Calculated properties

Ru(TMM)(CO)3/O2 thermal ALD of Ru on Ru(10-11) with an added H2 step after each O2 pulse, doses: 10 Pa for 2 s then 100 Pa for 10 s then 100 Pa for 10 s, with 5 s purges, tmm: trimethylenemethane by a mean-field microkinetic model on rev-vdW-DF2 (worse than guessing on published processes) (remark: this model missed its lab check; the model has no sink for the precursor's carbon, so any that stays limits growth; saturation is unsure, as dense layers rebuild the surface; the precursor may go on decomposing, so the real window may end far lower; the film may be impure) → ALD window start temperature (temperature scan 50 to 400 °C) 50 °C